Calculated properties

According to B3LYP-D4/C-PCM, the second intermediate in the aqueous cleavage of the Ge-Ge bond of Ge(OH)2-Ge on an edge of a ten-atom cage cut from germanium and capped with H, as on a (100) face (a cluster model of germanium) by OH⁻ (3 further explicit waters, etchant at 1 mol/L, associative path; at this point: with the bond broken and a new group on the center) has a Ge-Ge distance (bond to the leaving group) of 4.365 Å.
At the B3LYP-D4/C-PCM level, the second transition state in the aqueous cleavage of the Ge-Ge bond of GeH2(GeH3)-GeH3 (a cluster model of germanium) by water (6 further explicit waters, in pure water, direct path with no adduct; at this point: H transfer) shows a Ge-Ge distance (bond to the leaving group) of 4.436 Å and a magnitude of the imaginary frequency of 496 cm-1.